DFT results

Crystal; Space group; Method; Remark; Result
orthorhombic O4Pd3; Cmmm, orthorhombic; SevenNet-0 (machine-learned potential); doubtful: it relaxed to a cell whose proportions differ from the given one's by over 8%; ω_max(Γ) of the simulation cell 425.3 cm-1
monoclinic AgAlAuInS2Se2; C2, monoclinic; HSE06; -; ω_max(Γ) of the simulation cell 397.0 cm-1
orthorhombic NaSSeTl; I2_12_12_1, orthorhombic; PET-OMAD-S (machine-learned potential); -; ω_max(Γ) of the simulation cell 275.8 cm-1
SrAl2Ga2S7; P-1; PBEsol; -; "ω_max(Γ) of the simulation cell 501.1 cm-1; enthalpy of mixing ΔH_mix from the C2/c end members SrGa4S7 and SrAl4S7 2.090 meV atom⁻¹"
FrCsKLaI6; F-43m; r²SCAN+D3(BJ); -; ω_max(Γ) of the simulation cell 156.2 cm-1
Li2PbGeS4; I-42m; PET-OMat-S (machine-learned potential); -; ω_max(Γ) of the simulation cell 373.9 cm-1
BaCa3Be2N4; Amm2; HSE06; -; "ω_max(Γ) of the simulation cell 1258 cm-1; enthalpy of mixing ΔH_mix from the I4/mmm end members Ba2BeN2 and Ca2BeN2 93.22 meV atom⁻¹"
orthorhombic Cu3La6Ni; Amm2, orthorhombic; MACE-MPA-0 (machine-learned potential); -; ω_max(Γ) of the simulation cell 108.0 cm-1
orthorhombic ORb; Cmce, orthorhombic; PBEsol; -; ω_max(Γ) of the simulation cell 840.8 cm-1
monoclinic AlGa3Mg2O8; Cm, monoclinic; HSE06; -; "ω_max(Γ) of the simulation cell 755.1 cm-1; enthalpy of mixing ΔH_mix from the Cmcm end members MgAl2O4 and MgGa2O4 5.346 meV atom⁻¹"
LaFeC; P4/nmm; PET-OMat-S (machine-learned potential); -; ω_max(Γ) of the simulation cell 542.2 cm-1
tetragonal AlGeNi2; P4/mmm, tetragonal; PET-OMat-S (machine-learned potential); -; ω_max(Γ) of the simulation cell 308.6 cm-1
tetragonal AlAs4Ga2In; I-4, tetragonal; HSE06; -; "ω_max(Γ) of the simulation cell 346.5 cm-1; enthalpy of mixing ΔH_mix from the I-42m end members InGa3As4 and InAl3As4 1.526 meV atom⁻¹"
ZnCdAs2P2; P1; r2SCAN; -; "ω_max(Γ) of the simulation cell 378.1 cm-1; enthalpy of mixing ΔH_mix from the I212121 end members CdAsP and ZnAsP -3.574 meV atom⁻¹"
monoclinic HgMg2S3; Cm, monoclinic; HSE06; -; ω_max(Γ) of the simulation cell 364.1 cm-1
tetragonal MoO12W3; P4, tetragonal; PBEsol; -; ω_max(Γ) of the simulation cell 1049 cm-1
tetragonal Br4Cs2F2Se; I4/mmm, tetragonal; PET-MAD-S 1.6 (machine-learned potential); -; ω_max(Γ) of the simulation cell 435.9 cm-1
monoclinic Ag4CaSr; Cm, monoclinic; SevenNet-l3i5 (machine-learned potential); -; "ω_max(Γ) of the simulation cell 143.6 cm-1; enthalpy of mixing ΔH_mix from the Imma end members CaAg2 and SrAg2 6.688 meV atom⁻¹"
cubic perovskite barium zirconate; -; HSE12; -; ω_max(Γ) of the simulation cell 823.7 cm-1
TiPdGe; F-43m; PBEsol; -; ω_max(Γ) of the simulation cell 271.2 cm-1
tetragonal HIRb4Te; I4mm, tetragonal; r2SCAN; -; ω_max(Γ) of the simulation cell 664.1 cm-1
orthorhombic AsBaGeRh2; Fmm2, orthorhombic; PET-OMAD-S (machine-learned potential); -; ω_max(Γ) of the simulation cell 260.5 cm-1
La2AuZnAg2; Cm; MACE-MPA-0 (machine-learned potential); -; ω_max(Γ) of the simulation cell 148.7 cm-1
trigonal Ca3NbO9SrTa; P3m1, trigonal; r²SCAN+D3(BJ); -; ω_max(Γ) of the simulation cell 898.0 cm-1